Computed values

| Compound | Space group | Method | Permittivity at 633 nm (ε1) | Permittivity at 633 nm (ε2) |
|---|---|---|---|---|
| Ca5Au2Ga | I4/mcm | r2SCAN | -8.8 | 11 |
| intermetallic SrMgAg2 | P6_3/mmc | r2SCAN | -10 | 5.4 |
| hexagonal diamond Sn | P63/mmc | r2SCAN | 22 | 15 |
| Rh2P | Fm-3m | r2SCAN | 0.33 | 16 |